DFT results

| Compound | System | Theory | Remark | Result |
|---|---|---|---|---|
| amorphous Ga-Zn-O with Ga:Zn = 1:1 | O atom (bonded to 3 Ga; 3.00 Å from the defect) at an O vacancy holding one H (charge -1; as H on metal; the missing O was bonded to 2 Ga and 1 Zn; nearest metals Ga at 1.8 Å, Ga at 1.8 Å, Zn at 2.4 Å, Zn at 3.0 Å and Zn at 3.3 Å) | r²SCAN | not checked against measurements; a learned potential made the glass; metals trap two of the electrons; without the cell's charged background, about 0.2 eV higher per unit of positive charge; with the core hole its sign may differ | initial-state O 1s core-level binding energy shift relative to the O average in the defect-free film -0.30 eV; O 1s binding energy shift in the initial-state approximation, relative to the same atom without the defect -0.46 eV |
| exchange reaction NbBr5(g) + SiH(CH3)3(g) → NbHBr4(g) + SiBr(CH3)3(g) | - | ωB97M-V//ωB97X-D3(BJ) | - | Eckart tunnelling correction κ for the highest-energy TS at 100 °C 1; Eckart tunnelling correction κ for the highest-energy TS at 200 °C 1; Eckart tunnelling correction κ for the highest-energy TS at 300 °C 1; Eckart tunnelling correction κ for the highest-energy TS at 400 °C 1 |
| gas-phase dissociative electron attachment e⁻ + ScH(NMe2)2 → ScH(NMe2) + NMe2⁻ | - | r2SCAN-D4//ωB97X-D3(BJ) | not checked against measurements | thermochemical threshold at 0 K 3.28 eV |
| polar o-ZrO2 with 3.12% of the cations replaced by Be and 1.56% of the O sites left vacant as compensation | (111)-oriented film at +2% biaxial strain, single Zr31BeO63 special quasirandom structure, lowest unconstrained polarization-switching path found for 32 formula units | r²SCAN | not checked against measurements | activation barrier for ferroelectric switching 18.3 meV per formula unit |